Computed values

HSE06 at r²SCAN's lattice run on InGaZnO4 (P2/m), N on O's site next to Zn on Ga's site, Ga and Zn ordered in rows, charge +3, C1 symmetry finished: mean separation of the defect's nitrogen atom from 2 neighbouring oxygen atoms = 1.342 Å
HSE06 at r²SCAN's lattice run on monoclinic HfO2 (P21/c), pair made of nitrogen incorporated on the oxygen sublattice and tin incorporated on the hafnium sublattice, net charge +4, oxygen site of coordination number 3, defect symmetry C1 finished: mean separation of the defect's nitrogen atom from 2 neighbouring oxygen atoms = 1.343 Å
RPBE at r²SCAN's lattice run on rhombohedral LaAlO3 (R-3c), pair made of magnesium incorporated on the aluminum sublattice and nitrogen incorporated on the oxygen sublattice, q = +3, point group C1 (remark: the defect has a further local mode, which wasn't calculated) finished: mean separation of the defect's nitrogen atom from 2 neighbouring oxygen atoms = 1.371 Å
HSE06 at r²SCAN's lattice run on bixbyite In2O3, nitrogen at an interstitial site, q = +3, point group C2 finished: mean separation of the defect's nitrogen atom from 2 neighbouring oxygen atoms = 1.246 Å